* BaSr2MgTe4 (P-1): SevenNet-l3i5 (machine-learned potential) bulk modulus B 33 GPa
* C18H14O2Se2 (P-1), +0.75% biaxial strain in the (010) plane: r²SCAN+D3(BJ) (remark: doubtful) electron effective mass m* 1.22 m_0
* Al4Co2TaTi (Pmm2), (010) biaxial strain, ε = +1.5%: PET-OMat-S (machine-learned potential) energy relative to the unstrained structure 4.422 meV/atom, ⟨σ∥⟩ (tension positive) 3.139 GPa
* Al3Fe5 (Cmmm), -1.5% uniaxial strain parallel to [001]: HISS calculated band gap 0.00 eV
* Se3Y8 (R-3m): rev-vdW-DF2 formation enthalpy -0.94 eV/atom
* GeIn2S4 (I-4m2): DFT-PBEsol electronic DOS in a window of about ±0.2 eV centered on the Fermi energy 0.170 states/eV per atom
* Ag2BaC2O6 (P-3): rev-vdW-DF2 mean atomic volume 15.5 Å3/atom
* Fe5Nb4Zr (P4/mmm), P = 6 GPa: WC electronic DOS in a window of about ±0.2 eV centered on the Fermi energy 0.866 states/eV per atom, spin polarization near the Fermi level 59.89 %, maximum local spin moment 1.215 Bohr magnetons
* Au6CrHf (P4/mmm): MACE-MPA-0 (machine-learned potential) (remark: not the ground state) formation enthalpy -0.09 eV/atom
* Rb2KNaCu2P2 (Pm): TPSS (remark: doubtful: it includes the strain energy of another functional's geometry) formation enthalpy -0.26 eV/atom
* CS2 (Cmce), (010) biaxial strain, ε = +3%: HSE06+D3 calculated minimum direct energy gap 4.380 eV, energy relative to the unstrained structure 0.482 meV/atom, ⟨σ∥⟩ (tension positive) 0.123 GPa
* Cl6Cs2IrNa (Fm-3m): DFT-r2SCAN calculated minimum direct energy gap 1.909 eV
* Ba4Al (I4/m): DFT-r2SCAN electronic DOS in a window of about ±0.2 eV centered on the Fermi energy 0.872 states/eV per atom, modulus of rigidity (Hill average) 6.45 GPa, VRH Young's modulus 16.13 GPa, elastic stiffness c11 14.47 GPa, elastic stiffness c12 9.05 GPa, elastic stiffness c13 5.98 GPa
* ErFeC2 (Amm2): LDA+U net magnetization 0.82 μ_B/atom
* CoNi (C2/m): DFT-PBEsol formation enthalpy 0.01 eV/atom
* Cr2TiTe2Se2 (Cm), -1.5% uniaxial strain along [100], other dimensions held: DFT-PBEsol average distance from each atom to its closest neighbor 2.559 Å, shortest Ti–neighbor distance in the first coordination shell 2.546 Å, longest Ti bond length in the first coordination shell 2.783 Å
* AlBiCl6 (R-3): RS-DDH calculated minimum direct energy gap 4.978 eV
* Al5AuMoW (Pmm2): PET-MAD-S 1.6 (machine-learned potential) formation enthalpy -0.28 eV/atom
* As3Hf8Ni4P (Cm), (001) biaxial strain, ε = +0.75%: PBEsol+DMFT largest long-lived d-shell local moment in the paramagnetic state 0.060 Bohr magnetons, largest instantaneous d-shell moment m_inst 1.052 Bohr magnetons, mass enhancement m*/m 1.081
* F6KP (R-3), applied [0001]–[11-20] shear of +1.8%: evGW0@r²SCAN (remark: doubtful: the cell may not be fully relaxed) calculated minimum direct energy gap 13.18 eV
* Ge3Si2 (R3m): DFT-PBEsol mean atomic volume 21.5 Å3/atom
* KLaO6SnZr (I-4): CHGNet 0.3.0 (machine-learned potential) mean atomic volume 14.0 Å3/atom
* N2Na2Ti (P-3m1): WC calculated band gap 0.00 eV
* MoTiSSe3 (Pm): DFT-HSE06 calculated band gap 0.00 eV